DFT results

amorphous InGaZnO4 (cooled at 3 K/ps), O atom (bonded to 1 Ga and 3 Zn at 1.89 to 2.03 Å), defect-free, quenched sample 4 by r2SCAN with semicore states (remark: such values missed their lab check; a learned potential made the glass) -> quadrupole coupling C_Q of ¹⁷O 1.84 MHz